With PBE0-D3(BJ)//ωB97X-D3(BJ), we obtain for the GeF(OH)$_2$ + F⁻ channel of DEA to gaseous GeF$_2$(OH)$_2$ (remark: not checked against measurements) a thermochemical threshold energy at 0 K of 2.00 eV.
Calculations on IrV$_2$B$_2$ (space group Pnnm) (r2SCAN cell and atomic positions, with b > a > c) with LAK + Boltzmann transport with a constant mean free path (remark: not checked against measurements) yield a transverse orbital magnetoresistance Δρ/ρ (averaged over three axes, with field times mean free path at 100 T nm) of 1.9 %, a transverse orbital magnetoresistance Δρ/ρ (averaged over three axes, with field times mean free path at 1000 T nm) of 40 %, a longitudinal orbital magnetoresistance Δρ/ρ (averaged over three axes, with field times mean free path at 100 T nm) of 0.88 % and a longitudinal orbital magnetoresistance Δρ/ρ (averaged over three axes, with field times mean free path at 1000 T nm) of 17 %.
With HSE06 (relaxed in HSE06) + transition-state theory with r²SCAN prefactors, we obtain for low-density a-InGaZnO$_4$ containing one V_O, ρ = 5.53 g cm⁻³ (simulation cell of 168 atoms, sample ID 5) (remark: a learned potential made the glass; not checked against measurements; corrected for the glass's own relaxation) a log10 of the defect's diffusivity in cm²/s (charge +2, at 100 °C) of -21.0, a log10 of the defect's diffusivity in cm²/s (charge +2, at 200 °C) of -16.9, a log10 of the defect's diffusivity in cm²/s (charge +2, at 300 °C) of -14.3 and a log10 of the defect's diffusivity in cm²/s (charge +2, at 400 °C) of -12.4.
With rev-vdW-DF2, we obtain for CHCHCHC* + O* -> CCHCHC* + OH* on Rh (211) (remark: this method missed its lab check) an activation barrier from the separately adsorbed reactants of 1.12 eV.
With r²SCAN ΔSCF on r²SCAN+rVV10 geometries, we obtain for an O atom (in OH; bonded to H, and to 2 W of the surface) of reacted MeSO3H (split into CH3O2S (on W) and OH (on W)) on clean W(110) (θ = 0.88 nm⁻²) (remark: its lab check passed, but had no case like this; other products may be lower) a core-level O 1s binding energy (from the Fermi level, calibrated to one measured line) of 531.52 eV.
With hybrid DFT (HSE06), we obtain for a nearest-neighbor In$_\text{Si}$–V$_\text{Si}$ pair in Si (charge -2, spin 1/2, about C2h symmetry, nucleus: Si with 3 Si at 2.34 to 2.39 Å and 1 In at 2.83 Å, with the most spin, mean of 4 alike) a net spin on the atom (in its Voronoi cell) of 0.157 electrons, a net s spin on the atom (in its PAW sphere) of 0.019 electrons and a net p spin on the atom (in its PAW sphere) of 0.056 electrons.
With B2GP-PLYP-D3(BJ)//ωB97X-D3(BJ), we obtain for gaseous MoCl2(CO)2 (name: dicarbonyldichloromolybdenum) (remark: not checked against measurements) a vertical ionization energy of 8.65 eV, an adiabatic ionization energy of 8.34 eV, a vertical electron affinity of 2.57 eV, an adiabatic electron affinity of 3.04 eV and an anion vertical detachment energy of 3.40 eV.
Calculations on the bound O–vacancy pair, with the vacancy on the Al site, in AlNi$_3$ (space group Pm-3m) with DFT (r2SCAN) (remark: not checked against measurements; run without spin, though r2SCAN would give the crystal moments) yield a log10 of the vacancies per host atom needed to trap half of the O (100 °C) of -16.1, a log10 of the vacancies per host atom needed to trap half of the O (400 °C) of -9.3 and a log10 of the vacancies per host atom needed to trap half of the O (800 °C) of -6.2.